DFT results

We ran optB88-vdW//rev-vdW-DF2 on a single Ir adatom on Ir(111) with N preadsorbed at 5.8 × 10¹⁴ atoms/cm² (supercell area of 1.03 nm²) (remark: the same calculation in rev-vdW-DF2 missed its lab check on clean surfaces) and found that its E_f vs. bulk Ir is 1.80 eV and its change in adsorption energy relative to the clean surface (positive = weaker binding) is 0.07 eV.
We ran optB88-vdW//rev-vdW-DF2 on CC(O)CC(CF₃)O on the (101) face of Al/Cu-terminated θ-CuAl₂ (remark: the same calculation in rev-vdW-DF2 missed its lab check) and found that its formation energy relative to CH₄(g), H₂O(g), HF(g) and H₂(g) is 7.55 eV.
We ran optB88-vdW//rev-vdW-DF2 on OOH on PF₃-precovered Rh(111) (3.0 PF₃/nm²) (supercell area of 1.01 nm²) (remark: the same calculation in rev-vdW-DF2 missed its lab check on clean surfaces; an adsorbed state may be short-lived) and found that its reaction energy of formation from gaseous H₂O and gaseous H₂ is 2.92 eV.
When C on Si's site near the interface of SiO2 on 4H-SiC(11-20) (4.8 Å into the amorphous SiO2 from interface 2, at a site bonded to 4 O, Fermi level at the VBM of 4H-SiC, against graphite and Si) is calculated with HISS (remark: one site in one model; not checked against measurements), the defect formation energy in charge state 0 is 6.52 eV.